Simulation summary

SnSi5Ge5C in Pm by LAK (remark: doubtful: it includes the strain energy of another functional's geometry) → ΔH$_{mix}$ relative to SnSi$_5$Ge$_6$ (Pm) and SnSi$_5$C$_6$ (Pm) 226.1 meV per atom
(001) W$_2$Ni surface in I4/mmm, #139, 8.3 Å slab by RPBE → electron work function 3.78 eV
α-Fe by PBE → net spin moment 2.13 μB per atom; vs experimental value: saturation moment per atom = 2.2 μB (bcc, 0 K)
ordered Hf$_{0.25}$Ti$_{0.25}$Zr$_{0.5}$SiO$_4$ in C2, #5 by HSEsol (remark: doubtful: it includes the strain energy of another functional's geometry) → ΔH$_{mix}$ relative to HfZrSi$_2$O$_8$ (I$\bar{4}$) and TiZrSi$_2$O$_8$ (I$\bar{4}$) 4.304 meV per atom
K4NaCl5 in R-3m, Te substituting for Cl (site 2 of 3), 1 in 15 by PBE → calculated maximum bandgap in the neighbourhood of the Fermi energy 2.969 eV, calculated ε(lowest unoccupied) − ε(highest occupied) 0.167 eV
(010) Ga$_3$P$_2$As surface in Cm, #8, 17.5 Å slab by PBEsol → mean nearest-neighbour distance 2.360 Å, distance between the top and bottom atomic planes of the slab 16.25 Å, separation of the closest pair of atoms 2.317 Å
ordered PtS$_{0.75}$Se$_{1.25}$ in P3m1, #156, iron-for-platinum substitution (Fe$_{Pt}$) (site 4 of 4), substitution level 1/12 by PET-OMat-S (machine-learned potential) (remark: doubtful: it includes the strain energy of another functional's geometry) → substitution energy E$_{sub}$ 0.55 eV
NaLi$_2$Sc$_3$N$_3$Cl$_3$ in Cm, #8 by revPBE (remark: doubtful) → average electron effective mass 0.93 m₀
NiAl3 in Pnma, (010) surface, 7.3 Å film by PBEsol → surface formation energy 1.74 J/m2
Be$_4$CuAl in Cm, #8, neutral beryllium antisite on the aluminum site (Be$_{Al}$), 36-atom simulation cell, -4.5% equibiaxial strain parallel to (110) by PBE → average displacement of first-nearest-neighbor atoms away from the defect site -0.039 Å, maximum host-atom displacement Δr$_{max}$ 0.059 Å
(110) rock-salt CsI surface, 13.9 Å slab by HSE06@PBE → E$_{vac}$ − E$_{CBM}$ 1.50 eV; vs experimental value: CsI (Pm-3m): electron affinity = 0.1 eV
Ta2NbSi6 in C222 by r2SCAN+rVV10 → near-Fermi-level density of states (DOS, window half-width ≈ 0.4 eV) 0.297 states/eV per atom
ordered LiGa$_{0.5}$Al$_{0.5}$O$_2$ in C222$_1$, #20, titanium-for-aluminum substitution (Ti$_{Al}$), 25% Ti doping by HSE06 → calculated maximum bandgap in the neighbourhood of the Fermi energy 4.335 eV, calculated ε(lowest unoccupied) − ε(highest occupied) 1.347 eV, maximum local spin moment 0.852 μB
CaFeSi$_2$O$_6$ in C2/c, #15, nitrogen-for-oxygen substitution (N$_{O}$) (site 1 of 3), 8.33% N doping by HSEsol (remark: doubtful) → calculated maximum bandgap in the neighbourhood of the Fermi energy 1.845 eV
ordered Sc$_{0.5}$Ga$_{0.5}$N in R$\bar{3}$m, #166, neutral gallium vacancy (V$_{Ga}$), pure-element reservoirs, 28-atom supercell by PBEsol → ΔE$_f$ 5.63 eV
(100) tetragonal perovskite SrHfO$_3$ surface, 5.8 Å slab by PBE → E$_{vac}$ − E$_{CBM}$ 1.76 eV
HAlO2 in Pa-3, (001) surface, 9.5 Å film by PBE (remark: doubtful: it includes the strain energy of another functional's geometry) → surface formation energy 0.61 J/m2; vs experimental value: HAlO2 (boehmite, Cmcm): mean surface energy = 0.5 J/m² (surface enthalpy)
(010) InSb surface in Pmmn, #59, 6.0 Å slab by PBE (remark: doubtful) → near-Fermi-level density of states (DOS, window half-width ≈ 0.2 eV) 0.395 states/eV per atom
LiH$_2$OBr in Cmcm, #63, neutral lithium vacancy (V$_{Li}$) (2-fold site), supercell of 40 atoms by WC (remark: doubtful: the moment doesn't fit the electron count, so bands are partly filled on this k-mesh) → calculated maximum bandgap in the neighbourhood of the Fermi energy 4.677 eV, calculated ε(lowest unoccupied) − ε(highest occupied) 0.000 eV
ordered Hf$_{0.5}$Zr$_{0.5}$GeO$_4$ in I$\bar{4}$m2, #119 by SevenNet-l3i5 (machine-learned potential) → volume per atom 12.0 Å^3/atom
MnCoCuAl in P4mm, (110) surface, 4.2 Å film by PBE (remark: not the ground state) → net spin moment 1.15 μB per atom
CeNi$_2$GaAs in I4mm, #107 by MACE-MPA-0 (machine-learned potential) → minimum optical phonon frequency ω$_{min}$ at the Γ point (imaginary modes negative) 48.07 cm⁻¹
GaS in P6$_3$mc, #186 by LDA → directional harmonic mean hole mass ⟨1/m$_h$*⟩⁻¹ 0.352 m₀
C54 TiSi2 in Fddd, (100) surface, 7.2 Å film by PBE → near-Fermi-level density of states (DOS, window half-width ≈ 0.2 eV) 0.646 states/eV per atom